Relaxed structures from a DFT study of Cl on C's site at the Si core of the basal 90° Shockley partial in SiC (P63mc)

They can include metastable forms and reference structures, such as a clean host or a free molecule. Learned potentials proposed many of the starting structures, and made any amorphous part.

The defect in the dipole's cell (C447ClSi448, charge +1), relaxed in r2SCAN:
896
Lattice="19.5527 -20.1928 -1.5565 17.7566 20.1928 1.5522 0 0 12.3107" pbc="T T T"
Si 8.974 -2.388 -0.185
C 24.898 -10.432 -0.059
C 8.889 -5.505 -0.063
C 17.578 -17.968 -0.013
Si 19.368 -17.35 -0.009
C 19.453 -15.454 -0.009
Si 15.934 -14.798 -0.011
Si 21.241 -14.834 -0.017
C 15.967 -12.906 -0.01
C 21.281 -12.933 -0.014
Si 14.2 -12.275 -0.011
Si 19.514 -12.285 -0.009
Si 24.868 -12.317 -0.034
C 14.197 -10.402 -0.013
C 19.51 -10.391 -0.012
Si 12.42 -9.79 -0.014
Si 17.735 -9.761 -0.015
Si 28.446 -9.759 -0.017
Si 23.135 -9.732 0.023
C 12.407 -7.916 -0.018
C 17.717 -7.869 -0.01
C 23.073 -7.819 -0.027
C 28.452 -7.827 -0.014
Si 8.88 -7.354 -0.035
Si 14.163 -7.279 -0.013
Si 19.485 -7.233 -0.013
Si 24.865 -7.187 -0.012
Si 30.243 -7.203 -0.02
C 14.127 -5.404 -0.009
C 19.433 -5.344 -0.009
C 24.832 -5.275 -0.007
C 30.265 -5.285 -0.022
Si 10.642 -4.887 -0.019
Si 5.409 -4.817 -0.021
Si 15.868 -4.742 -0.007
Si 21.195 -4.686 -0.016
Si 32.086 -4.688 -0.012
Si 26.625 -4.609 0.03
C 10.653 -3.056 -0.009
C 5.492 -2.93 -0.018
C 15.771 -2.854 0
C 21.082 -2.798 -0.014
C 32.166 -2.782 -0.017
Si 13.986 -2.251 0.003
Si 3.791 -2.246 0.011
Si 19.262 -2.188 -0.007
Si 24.644 -2.106 0.01
Si 30.378 -2.105 -0.029
C 13.784 -0.365 0.027
C 19.054 -0.307 -0.003
C 36.012 -0.306 -0.005
C 26.565 -2.677 0.091
C 4.057 -0.353 0.072
Si 5.934 0.236 0.124
Si 11.99 0.229 0.071
Si 27.169 0.54 0.371
Si 9.406 0.202 1.202
C 8.072 -3.03 1.363
Si 25.078 0.539 1.404
C 8.97 2.092 1.413
C 20.231 -17.987 1.533
C 22.122 -15.483 1.522
C 16.803 -15.434 1.528
Si 23.924 -14.859 1.518
Si 18.577 -14.816 1.523
C 13.323 -12.882 1.529
C 18.62 -12.914 1.529
C 23.954 -12.943 1.521
Si 16.847 -12.284 1.526
Si 22.177 -12.305 1.514
C 11.545 -10.41 1.527
C 16.844 -10.399 1.519
C 22.138 -10.436 1.499
C 27.548 -10.402 1.51
Si 9.767 -9.807 1.524
Si 15.068 -9.774 1.524
Si 20.405 -9.759 1.518
Si 25.737 -9.738 1.497
C 9.762 -7.943 1.512
C 15.057 -7.892 1.525
C 20.392 -7.856 1.53
C 25.785 -7.81 1.522
Si 11.524 -7.324 1.526
Si 16.812 -7.248 1.523
Si 22.164 -7.181 1.504
Si 27.567 -7.174 1.528
C 6.257 -5.458 1.516
C 11.507 -5.464 1.53
C 16.769 -5.366 1.531
C 22.113 -5.303 1.524
C 27.567 -5.253 1.545
Si 8.029 -4.879 1.458
Si 13.238 -4.784 1.529
Si 18.52 -4.714 1.526
Si 23.897 -4.659 1.527
Si 29.392 -4.648 1.531
C 2.89 -2.875 1.542
C 13.166 -2.895 1.541
C 18.41 -2.826 1.533
C 23.776 -2.771 1.534
C 29.459 -2.752 1.533
Si 6.373 -2.363 1.526
Si 11.394 -2.31 1.526
Si 16.606 -2.211 1.541
Si 21.937 -2.166 1.531
Si 33.119 -2.174 1.527
C 21.691 -0.287 1.53
C 33.361 -0.281 1.501
Si 19.892 0.334 1.54
Si 35.161 0.332 1.525
Si 29.927 0.396 1.524
C 3.356 2.184 1.55
C 14.382 2.179 1.55
C 19.724 2.224 1.542
Si 5.185 2.788 1.544
Si 10.755 2.757 1.515
Si 16.153 2.824 1.545
Si 21.468 2.869 1.54
Si 31.855 2.893 1.544
C 5.251 4.691 1.535
C 10.69 4.659 1.53
C 16.068 4.714 1.542
C 21.395 4.751 1.545
C 31.918 4.78 1.544
Si 7.064 5.304 1.509
Si 12.472 5.317 1.538
Si 17.838 5.357 1.542
Si 28.423 5.459 1.549
C 7.086 7.221 1.526
C 12.447 7.227 1.539
C 17.799 7.251 1.543
C 23.118 7.283 1.547
C 28.423 7.323 1.544
Si 10.66 7.856 1.537
Si 16.015 7.87 1.542
Si 21.341 7.888 1.544
Si 26.647 7.916 1.549
C 10.669 9.774 1.537
C 16.01 9.765 1.543
C 21.329 9.765 1.543
C 26.641 9.776 1.539
Si 14.234 10.402 1.543
Si 19.558 10.395 1.543
Si 24.864 10.383 1.54
C 24.865 12.25 1.535
C 14.255 12.309 1.546
C 19.573 12.286 1.544
Si 16.043 12.928 1.546
Si 21.347 12.896 1.542
C 16.098 14.823 1.549
C 21.39 14.778 1.543
Si 17.893 15.446 1.549
Si 27.666 -2.086 1.606
C 11.155 -0.421 1.592
C 1.346 -0.322 1.551
C 16.39 -0.328 1.558
Si 3.154 0.291 1.567
Si 14.569 0.287 1.583
C 30.082 2.29 1.559
C 24.909 2.389 1.552
Si 26.661 2.993 1.602
C 26.663 4.848 1.574
Si 23.145 5.406 1.551
C 18.006 17.343 1.556
Si 16.258 17.991 1.552
C 28.157 -0.234 1.736
C 6.746 -0.528 1.758
Si 23.437 -9.529 2.466
C 8.277 -0.529 2.471
Si 8.808 -2.36 2.906
Si 21.223 -14.881 3.042
C 23.091 -7.797 3.045
Si 8.88 -7.341 3.046
Si 19.471 -7.215 3.044
C 8.878 -5.481 3.02
Si 10.616 -4.831 3.05
Si 24.684 -2.111 3.043
C 24.409 -0.232 3.001
C 30.82 -0.246 3.015
Si 22.553 0.366 3.049
Si 7.947 2.712 2.97
C 7.959 4.634 3.024
C 17.57 -17.97 3.067
Si 19.359 -17.36 3.069
C 19.44 -15.464 3.067
Si 15.944 -14.785 3.067
C 21.265 -12.965 3.051
C 15.973 -12.898 3.068
Si 14.201 -12.277 3.069
Si 19.493 -12.304 3.069
Si 24.873 -12.322 3.051
C 14.199 -10.404 3.067
C 19.486 -10.4 3.058
C 24.929 -10.442 3.085
Si 12.423 -9.794 3.065
Si 17.692 -9.76 3.055
Si 28.436 -9.757 3.052
C 12.414 -7.926 3.06
C 17.71 -7.87 3.066
C 28.448 -7.825 3.071
Si 14.165 -7.28 3.063
Si 24.888 -7.155 3.055
Si 30.241 -7.203 3.073
C 14.13 -5.405 3.065
C 19.43 -5.34 3.069
C 24.842 -5.262 3.068
C 30.267 -5.286 3.083
Si 5.409 -4.822 3.065
Si 15.868 -4.741 3.07
Si 21.197 -4.696 3.067
Si 32.092 -4.696 3.074
Si 26.635 -4.603 3.073
C 5.497 -2.944 3.073
C 10.575 -2.937 3.056
C 15.768 -2.85 3.078
C 21.078 -2.809 3.072
C 32.185 -2.801 3.078
C 26.576 -2.677 3.078
Si 3.786 -2.255 3.081
Si 13.976 -2.245 3.085
Si 19.26 -2.191 3.073
Si 30.416 -2.109 3.07
C 3.974 -0.356 3.111
C 13.698 -0.364 3.14
C 19.045 -0.311 3.072
C 36.001 -0.305 3.076
Si 5.767 0.231 3.146
Si 0.504 0.311 3.093
Si 17.245 0.315 3.085
Si 32.563 0.359 3.052
C 6.071 2.122 3.065
C 11.663 2.12 3.086
C 17.07 2.207 3.082
C 22.353 2.25 3.081
C 32.709 2.255 3.077
C 27.525 2.379 3.149
Si 2.489 2.811 3.089
Si 13.454 2.784 3.089
Si 18.824 2.847 3.079
Si 24.069 2.933 3.101
Si 34.482 2.866 3.077
Si 29.275 3 3.093
C 13.378 4.682 3.08
C 18.74 4.732 3.08
C 24.029 4.803 3.101
C 29.298 4.852 3.084
Si 9.763 5.28 3.063
Si 15.158 5.337 3.082
Si 20.5 5.376 3.082
Si 25.78 5.446 3.108
Si 31.066 5.436 3.083
C 9.761 7.208 3.074
C 15.124 7.239 3.081
C 20.463 7.263 3.083
C 25.768 7.312 3.092
Si 7.984 7.872 3.064
Si 13.336 7.862 3.081
Si 18.683 7.879 3.081
Si 23.992 7.904 3.086
Si 29.305 7.919 3.083
C 13.336 9.768 3.082
C 18.673 9.765 3.082
C 23.982 9.77 3.08
Si 11.559 10.419 3.079
Si 16.901 10.399 3.082
Si 22.21 10.39 3.081
C 11.573 12.345 3.083
C 16.921 12.297 3.084
C 22.217 12.269 3.08
Si 18.701 12.916 3.084
Si 23.989 12.866 3.074
Si 13.371 12.951 3.083
C 18.755 14.806 3.087
C 13.415 14.852 3.085
Si 20.54 15.423 3.085
Si 15.225 15.465 3.087
C 15.33 17.364 3.089
Si 18.912 17.973 3.095
Si 11.82 0.22 3.187
Si 27.875 0.568 3.443
Si 8.34 0.209 4.293
C 8.058 -3.009 4.496
Si 29.969 0.541 4.473
C 8.797 2.078 4.503
C 20.228 -17.986 4.609
C 22.117 -15.469 4.607
C 16.8 -15.438 4.608
Si 23.951 -14.908 4.598
Si 18.574 -14.824 4.609
C 23.972 -12.981 4.602
C 13.32 -12.889 4.608
C 18.615 -12.92 4.609
Si 22.171 -12.726 4.609
Si 16.841 -12.285 4.61
C 11.545 -10.41 4.604
C 16.843 -10.398 4.611
Cl 22.193 -10.427 4.592
C 27.549 -10.405 4.601
Si 9.768 -9.808 4.599
Si 15.064 -9.773 4.607
Si 25.78 -9.75 4.595
Si 20.066 -9.65 4.611
C 9.763 -7.945 4.585
C 15.056 -7.89 4.606
C 20.369 -7.841 4.608
C 25.764 -7.823 4.602
Si 11.523 -7.322 4.59
Si 16.811 -7.248 4.607
Si 22.177 -7.227 4.595
Si 27.557 -7.173 4.608
C 6.257 -5.464 4.597
C 11.505 -5.458 4.582
C 16.768 -5.367 4.61
C 22.123 -5.332 4.61
C 27.539 -5.238 4.624
Si 8.02 -4.87 4.556
Si 13.244 -4.795 4.604
Si 18.518 -4.715 4.609
Si 23.907 -4.658 4.605
Si 29.346 -4.601 4.608
C 2.892 -2.869 4.622
C 13.181 -2.917 4.613
C 18.408 -2.828 4.613
C 23.806 -2.761 4.599
C 29.34 -2.627 4.605
Si 11.413 -2.364 4.626
Si 6.377 -2.304 4.609
Si 16.607 -2.211 4.617
Si 21.948 -2.163 4.603
Si 33.129 -2.176 4.609
C 1.36 -0.323 4.642
C 16.404 -0.328 4.624
C 21.692 -0.288 4.58
C 33.36 -0.283 4.607
Si 14.594 0.289 4.64
Si 19.89 0.333 4.601
Si 35.157 0.33 4.618
Si 25.118 0.392 4.6
C 3.368 2.18 4.635
C 14.398 2.182 4.623
C 19.719 2.223 4.616
C 24.957 2.288 4.633
C 30.139 2.392 4.622
Si 10.685 2.684 4.599
Si 5.208 2.764 4.624
Si 16.161 2.827 4.621
Si 21.461 2.869 4.617
Si 31.889 2.935 4.618
C 10.656 4.619 4.61
C 5.264 4.671 4.609
C 16.072 4.715 4.619
C 21.392 4.753 4.621
C 26.661 4.835 4.65
C 31.938 4.809 4.62
Si 7.077 5.287 4.584
Si 12.454 5.297 4.616
Si 17.84 5.358 4.62
Si 23.139 5.418 4.627
Si 28.423 5.448 4.632
C 7.087 7.212 4.602
C 12.437 7.217 4.617
C 17.8 7.252 4.62
C 23.114 7.291 4.625
C 28.424 7.316 4.624
Si 10.656 7.857 4.612
Si 16.016 7.871 4.619
Si 21.339 7.891 4.622
Si 26.648 7.915 4.627
C 10.661 9.775 4.617
C 16.01 9.766 4.62
C 21.327 9.767 4.62
C 26.641 9.774 4.617
Si 14.234 10.405 4.62
Si 19.557 10.396 4.621
Si 24.866 10.384 4.618
C 14.254 12.312 4.622
C 19.572 12.285 4.622
C 24.866 12.254 4.612
Si 16.043 12.929 4.623
Si 21.346 12.895 4.62
C 16.097 14.824 4.625
C 21.389 14.776 4.622
Si 17.893 15.447 4.626
C 18.005 17.346 4.633
Si 16.254 17.99 4.63
Si 27.384 -2.056 4.673
C 6.594 -0.407 4.688
Si 3.18 0.286 4.668
Si 26.667 2.975 4.676
C 11.024 -0.534 4.837
C 26.894 -0.228 4.799
C 9.482 -0.556 5.514
Si 8.974 -2.388 5.971
C 17.575 -17.971 6.143
Si 15.932 -14.799 6.147
C 15.965 -12.906 6.148
Si 14.197 -12.275 6.147
Si 19.489 -12.307 6.149
Si 24.863 -12.325 6.148
C 14.196 -10.401 6.147
Si 12.419 -9.789 6.144
Si 28.448 -9.757 6.135
C 12.407 -7.916 6.138
C 28.448 -7.827 6.144
Si 8.88 -7.354 6.121
Si 14.163 -7.279 6.145
Si 24.892 -7.17 6.144
Si 30.243 -7.203 6.137
C 8.889 -5.505 6.093
C 14.127 -5.404 6.147
C 19.431 -5.338 6.15
C 30.264 -5.286 6.134
Si 10.642 -4.887 6.137
Si 5.409 -4.816 6.134
Si 21.199 -4.695 6.146
Si 32.086 -4.689 6.143
C 10.653 -3.056 6.147
C 5.491 -2.93 6.137
C 21.084 -2.806 6.143
C 32.165 -2.783 6.139
Si 19.263 -2.19 6.15
Si 30.377 -2.106 6.127
C 24.232 -0.257 6.103
C 30.642 -0.215 6.08
Si 22.489 0.357 6.129
Si 32.495 0.369 6.125
C 11.689 2.121 6.142
Si 7.957 2.717 6.091
C 7.961 4.641 6.126
Si 9.764 5.283 6.144
Si 7.981 7.867 6.142
Si 19.362 -17.362 6.15
C 19.442 -15.465 6.15
Si 21.224 -14.884 6.176
C 21.265 -12.961 6.173
C 19.489 -10.403 6.17
C 24.892 -10.402 6.153
Si 17.691 -9.76 6.166
C 17.711 -7.869 6.15
C 23.088 -7.825 6.164
Si 19.47 -7.212 6.168
C 24.833 -5.274 6.151
Si 15.868 -4.742 6.15
Si 26.629 -4.607 6.185
C 15.771 -2.854 6.156
C 26.565 -2.678 6.246
Si 13.985 -2.251 6.159
Si 3.791 -2.245 6.167
Si 24.642 -2.109 6.167
C 4.056 -0.352 6.227
C 13.784 -0.365 6.183
C 19.054 -0.309 6.152
C 36.011 -0.308 6.15
Si 11.99 0.229 6.226
Si 0.499 0.31 6.168
Si 17.239 0.315 6.166
C 6.101 2.132 6.184
C 17.067 2.206 6.162
C 22.345 2.249 6.151
C 32.696 2.255 6.156
C 27.513 2.357 6.228
Si 2.483 2.808 6.169
Si 13.466 2.796 6.153
Si 18.824 2.844 6.158
Si 24.064 2.937 6.155
Si 29.266 2.948 6.176
Si 34.476 2.861 6.159
C 13.383 4.689 6.155
C 18.74 4.73 6.159
C 24.026 4.805 6.159
C 29.291 4.821 6.17
Si 15.161 5.34 6.156
Si 20.5 5.375 6.16
Si 25.78 5.444 6.181
Si 31.059 5.425 6.161
C 9.76 7.212 6.152
C 15.125 7.241 6.157
C 20.463 7.262 6.161
C 25.768 7.31 6.168
Si 13.337 7.861 6.155
Si 18.683 7.879 6.16
Si 23.992 7.904 6.163
Si 29.305 7.92 6.161
C 13.338 9.766 6.157
C 18.673 9.765 6.16
C 23.982 9.77 6.157
Si 11.561 10.415 6.155
Si 16.901 10.399 6.16
Si 22.21 10.389 6.159
C 11.579 12.333 6.161
C 16.92 12.297 6.161
C 22.217 12.268 6.158
Si 13.374 12.948 6.163
Si 18.701 12.916 6.161
Si 23.99 12.864 6.153
C 13.42 14.848 6.167
C 18.755 14.807 6.164
Si 20.54 15.426 6.163
Si 15.228 15.464 6.166
C 15.336 17.363 6.169
Si 18.914 17.973 6.175
Si 5.934 0.234 6.279
Si 23.26 -9.636 6.447
Si 27.169 0.541 6.527
Si 9.406 0.202 7.357
C 8.072 -3.03 7.518
Si 8.028 -4.879 7.613
Si 25.078 0.539 7.559
C 8.969 2.093 7.569
C 20.231 -17.987 7.691
C 22.123 -15.484 7.697
C 16.801 -15.435 7.685
Si 23.924 -14.866 7.683
Si 18.575 -14.817 7.691
C 13.322 -12.883 7.686
C 18.617 -12.915 7.688
C 23.955 -12.946 7.68
Si 16.845 -12.285 7.688
Si 22.186 -12.312 7.701
C 11.544 -10.41 7.683
C 16.842 -10.4 7.697
C 22.183 -10.401 7.711
C 27.559 -10.409 7.679
Si 9.767 -9.807 7.68
Si 15.065 -9.774 7.69
Si 20.399 -9.748 7.702
Si 25.799 -9.746 7.704
C 9.762 -7.943 7.667
C 15.056 -7.892 7.683
C 20.39 -7.853 7.686
C 25.772 -7.826 7.684
Si 11.524 -7.324 7.682
Si 16.811 -7.248 7.692
Si 22.159 -7.195 7.707
Si 27.565 -7.18 7.69
C 6.257 -5.458 7.671
C 11.507 -5.464 7.685
C 16.768 -5.366 7.688
C 22.117 -5.316 7.688
C 27.561 -5.262 7.701
Si 13.237 -4.784 7.685
Si 18.519 -4.714 7.692
Si 23.896 -4.664 7.692
Si 29.391 -4.652 7.688
C 2.89 -2.875 7.697
C 13.166 -2.895 7.697
C 18.409 -2.826 7.69
C 23.775 -2.775 7.691
C 29.456 -2.756 7.688
Si 6.373 -2.363 7.682
Si 11.394 -2.31 7.681
Si 16.606 -2.211 7.697
Si 21.937 -2.166 7.687
Si 33.118 -2.175 7.683
C 11.155 -0.421 7.748
C 1.345 -0.323 7.708
C 16.39 -0.328 7.713
C 21.692 -0.287 7.685
C 33.36 -0.282 7.656
Si 3.153 0.29 7.724
Si 14.569 0.288 7.738
Si 19.892 0.334 7.695
Si 35.16 0.329 7.681
Si 29.926 0.395 7.68
C 3.354 2.185 7.709
C 14.382 2.179 7.705
C 19.724 2.224 7.697
C 30.081 2.289 7.714
C 24.909 2.389 7.707
Si 5.188 2.777 7.704
Si 10.755 2.757 7.67
Si 16.153 2.824 7.7
Si 21.468 2.869 7.695
Si 31.855 2.892 7.7
C 5.256 4.681 7.699
C 10.69 4.66 7.686
C 16.068 4.714 7.697
C 21.395 4.752 7.7
C 26.663 4.848 7.729
C 31.918 4.779 7.7
Si 7.067 5.301 7.665
Si 12.472 5.317 7.694
Si 17.838 5.357 7.697
Si 23.145 5.406 7.706
Si 28.423 5.459 7.704
C 7.079 7.229 7.682
C 12.446 7.227 7.695
C 17.799 7.251 7.698
C 23.118 7.283 7.703
C 28.424 7.323 7.699
Si 10.66 7.855 7.691
Si 16.015 7.871 7.697
Si 21.341 7.888 7.7
Si 26.648 7.916 7.704
C 10.666 9.774 7.696
C 16.01 9.765 7.698
C 21.329 9.765 7.698
C 26.641 9.776 7.694
Si 14.234 10.402 7.697
Si 19.559 10.395 7.698
Si 24.865 10.383 7.696
C 24.865 12.25 7.691
C 14.255 12.309 7.701
C 19.573 12.286 7.699
Si 16.043 12.928 7.701
Si 21.347 12.896 7.697
C 16.098 14.823 7.704
C 21.39 14.778 7.698
Si 17.893 15.446 7.705
C 18.006 17.343 7.711
Si 16.257 17.989 7.708
Si 27.664 -2.088 7.763
Si 26.661 2.994 7.758
C 6.746 -0.527 7.914
C 28.156 -0.236 7.893
C 8.277 -0.529 8.627
Si 8.808 -2.36 9.061
Si 7.946 2.714 9.128
C 17.574 -17.967 9.222
Si 19.364 -17.349 9.228
C 19.451 -15.452 9.226
Si 15.943 -14.785 9.226
Si 21.239 -14.832 9.231
C 15.972 -12.899 9.227
C 21.281 -12.924 9.226
Si 14.201 -12.278 9.226
Si 19.51 -12.288 9.227
Si 24.863 -12.314 9.223
C 14.197 -10.405 9.226
C 19.518 -10.393 9.227
C 24.874 -10.398 9.214
Si 12.422 -9.794 9.222
Si 17.734 -9.763 9.231
Si 28.454 -9.757 9.222
C 12.413 -7.926 9.216
C 17.715 -7.871 9.224
C 23.078 -7.838 9.224
C 28.451 -7.828 9.227
Si 8.879 -7.341 9.201
Si 14.165 -7.28 9.221
Si 19.481 -7.232 9.233
Si 24.868 -7.192 9.228
Si 30.244 -7.203 9.23
C 8.877 -5.481 9.176
C 14.129 -5.405 9.22
C 19.431 -5.345 9.226
C 24.833 -5.284 9.224
C 30.267 -5.287 9.239
Si 5.409 -4.822 9.221
Si 10.615 -4.831 9.205
Si 15.867 -4.74 9.228
Si 21.193 -4.69 9.227
Si 32.092 -4.696 9.229
Si 26.627 -4.614 9.231
C 5.497 -2.944 9.229
C 10.575 -2.937 9.212
C 15.768 -2.85 9.233
C 21.076 -2.805 9.224
C 32.184 -2.801 9.234
C 26.572 -2.684 9.233
Si 3.786 -2.255 9.237
Si 13.976 -2.244 9.241
Si 19.259 -2.189 9.229
Si 24.684 -2.112 9.2
Si 30.415 -2.11 9.226
C 19.044 -0.309 9.228
C 36.001 -0.305 9.232
C 24.409 -0.232 9.156
C 30.82 -0.248 9.17
Si 17.245 0.316 9.241
Si 22.553 0.366 9.204
Si 32.563 0.359 9.208
C 6.072 2.123 9.226
C 11.663 2.12 9.241
C 17.069 2.207 9.237
C 22.353 2.25 9.236
C 32.708 2.254 9.233
Si 13.454 2.784 9.245
Si 18.824 2.847 9.234
Si 34.481 2.865 9.234
Si 29.274 3 9.249
C 7.958 4.64 9.183
C 13.378 4.682 9.235
C 18.74 4.732 9.236
C 29.298 4.852 9.239
Si 9.764 5.278 9.22
Si 15.159 5.337 9.237
Si 20.5 5.376 9.238
Si 31.066 5.436 9.239
C 9.762 7.208 9.229
C 15.124 7.239 9.236
C 20.463 7.263 9.238
C 25.768 7.312 9.247
Si 7.987 7.862 9.227
Si 13.337 7.861 9.236
Si 18.684 7.879 9.237
Si 23.992 7.904 9.241
Si 29.305 7.919 9.239
C 13.339 9.768 9.236
C 18.674 9.765 9.237
C 23.982 9.77 9.235
Si 11.563 10.42 9.234
Si 16.901 10.399 9.237
Si 22.21 10.39 9.236
C 11.574 12.345 9.238
C 16.921 12.297 9.239
C 22.217 12.269 9.236
Si 18.701 12.916 9.239
Si 23.989 12.866 9.229
Si 13.372 12.951 9.238
C 18.755 14.806 9.242
C 13.415 14.852 9.24
Si 20.54 15.423 9.24
Si 15.225 15.465 9.242
C 15.33 17.364 9.244
Si 23.095 -9.75 9.268
C 3.974 -0.356 9.267
C 13.698 -0.364 9.295
Si 5.768 0.231 9.303
Si 11.82 0.22 9.343
Si 0.504 0.311 9.251
C 27.525 2.379 9.304
Si 2.489 2.81 9.256
Si 24.069 2.933 9.256
C 24.029 4.803 9.256
Si 25.78 5.446 9.263
Si 18.912 17.972 9.251
Si 27.875 0.567 9.599
Si 8.34 0.21 10.449
Si 29.969 0.541 10.628
C 27.56 -10.408 10.747
C 9.763 -7.946 10.74
Si 11.523 -7.322 10.745
C 11.505 -5.458 10.738
Si 8.02 -4.87 10.712
C 8.058 -3.009 10.652
C 21.692 -0.286 10.734
C 8.798 2.079 10.658
Si 7.069 5.291 10.745
C 20.23 -17.984 10.764
C 22.119 -15.475 10.76
C 16.802 -15.436 10.763
Si 23.919 -14.857 10.753
Si 18.579 -14.812 10.765
C 13.319 -12.89 10.764
C 18.621 -12.912 10.764
C 23.951 -12.948 10.75
Si 16.852 -12.281 10.764
Si 22.184 -12.29 10.766
C 11.544 -10.411 10.76
C 16.852 -10.397 10.764
C 22.197 -10.389 10.774
Si 9.767 -9.808 10.755
Si 15.075 -9.773 10.762
Si 20.417 -9.755 10.769
Si 25.784 -9.765 10.75
C 15.058 -7.889 10.76
C 20.392 -7.853 10.762
C 25.768 -7.833 10.759
Si 16.816 -7.251 10.763
Si 22.166 -7.202 10.759
Si 27.552 -7.176 10.767
C 6.257 -5.465 10.753
C 16.768 -5.367 10.764
C 22.121 -5.307 10.758
C 27.538 -5.24 10.779
Si 13.243 -4.795 10.759
Si 18.52 -4.718 10.765
Si 23.904 -4.657 10.761
Si 29.344 -4.602 10.764
C 2.892 -2.87 10.777
C 13.18 -2.916 10.768
C 18.408 -2.828 10.768
C 23.809 -2.758 10.753
C 29.339 -2.628 10.76
Si 11.413 -2.364 10.782
Si 6.377 -2.304 10.765
Si 16.608 -2.211 10.772
Si 21.949 -2.162 10.756
Si 33.13 -2.175 10.764
Si 27.382 -2.059 10.828
C 6.595 -0.408 10.844
C 1.361 -0.323 10.798
C 16.404 -0.328 10.779
C 33.362 -0.282 10.763
Si 3.182 0.286 10.825
Si 14.594 0.29 10.796
Si 19.89 0.334 10.756
Si 35.159 0.332 10.774
Si 25.118 0.392 10.754
C 3.37 2.178 10.794
C 14.398 2.182 10.778
C 19.719 2.224 10.771
C 24.956 2.288 10.788
C 30.139 2.392 10.777
Si 10.686 2.684 10.754
Si 5.206 2.772 10.785
Si 16.161 2.827 10.776
Si 21.461 2.869 10.772
Si 31.889 2.935 10.774
Si 26.667 2.975 10.831
C 10.657 4.619 10.765
C 5.258 4.681 10.772
C 16.072 4.715 10.774
C 21.392 4.753 10.776
C 26.661 4.835 10.805
C 31.937 4.808 10.776
Si 12.456 5.296 10.771
Si 17.841 5.358 10.775
Si 23.139 5.418 10.783
Si 28.423 5.448 10.788
C 7.084 7.221 10.759
C 12.44 7.216 10.772
C 17.801 7.252 10.775
C 23.114 7.291 10.78
C 28.423 7.316 10.78
Si 10.659 7.855 10.769
Si 16.016 7.871 10.775
Si 21.339 7.891 10.777
Si 26.648 7.915 10.783
C 10.671 9.773 10.771
C 16.011 9.765 10.775
C 21.327 9.767 10.775
C 26.64 9.774 10.772
Si 14.236 10.405 10.775
Si 19.557 10.396 10.776
Si 24.865 10.384 10.773
C 14.255 12.312 10.777
C 19.572 12.285 10.777
C 24.866 12.254 10.767
Si 16.044 12.929 10.778
Si 21.346 12.895 10.776
C 16.098 14.824 10.78
C 21.389 14.776 10.777
Si 17.893 15.447 10.782
C 18.005 17.346 10.788
Si 16.254 17.99 10.786
C 11.024 -0.534 10.992
C 26.893 -0.229 10.954
C 9.483 -0.556 11.669
C 30.644 -0.214 12.234
Si 7.957 2.719 12.246
C 24.232 -0.255 12.258
Si 0.499 0.315 12.324
Si 17.239 0.316 12.321
Si 22.488 0.357 12.284
Si 32.497 0.37 12.28
C 6.101 2.135 12.34
C 11.69 2.121 12.297
C 17.067 2.206 12.318
C 22.344 2.249 12.307
C 32.697 2.257 12.311
Si 2.485 2.821 12.323
Si 13.466 2.796 12.308
Si 18.824 2.844 12.314
Si 24.064 2.937 12.31
Si 29.266 2.948 12.332
Si 34.479 2.864 12.315
C 7.961 4.642 12.28
C 13.383 4.689 12.31
C 18.74 4.731 12.315
C 24.026 4.804 12.315
C 29.291 4.82 12.325
Si 9.764 5.283 12.299
Si 15.161 5.34 12.311
Si 20.5 5.374 12.316
Si 25.78 5.444 12.337
Si 31.059 5.424 12.317
C 9.764 7.21 12.306
C 15.126 7.24 12.313
C 20.463 7.262 12.316
C 25.768 7.31 12.323
Si 7.986 7.864 12.303
Si 13.338 7.86 12.31
Si 18.684 7.878 12.315
Si 23.992 7.903 12.319
Si 29.305 7.92 12.316
C 13.341 9.765 12.312
C 18.673 9.765 12.315
C 23.982 9.77 12.313
Si 11.566 10.415 12.313
Si 16.901 10.399 12.315
Si 22.21 10.389 12.314
C 11.581 12.333 12.316
C 16.92 12.297 12.317
C 22.217 12.268 12.313
Si 13.375 12.949 12.318
Si 18.701 12.916 12.317
Si 23.99 12.863 12.308
C 13.421 14.848 12.322
C 18.755 14.807 12.319
Si 20.54 15.425 12.319
Si 15.228 15.464 12.321
C 15.336 17.363 12.325
Si 18.914 17.973 12.331
C 27.513 2.356 12.383
